Simulation summary

We ran r2SCAN-D4 on potassium bound at the gallium site in silica of chabazite topology with 0 Ge and found that its N2 binding strength is 26.6 kJ/mol, its CO2 binding strength is 45.8 kJ/mol and its limiting pore diameter is 3.5 Å.